Computed values

With rev-vdW-DF2, we obtain for SiH3N(CH3)2 adsorbed on Si-terminated NbSi2(10-12) precovered with 6.5 Br per nm² (1.53 nm² cell) (remark: the surface itself rearranges) an intramolecular C–N bond length of the adsorbed species of 1.46 Å, an intramolecular N–Si bond length of the adsorbed species of 1.73 Å and a max. Si-H bond length (adsorbate) of 1.50 Å.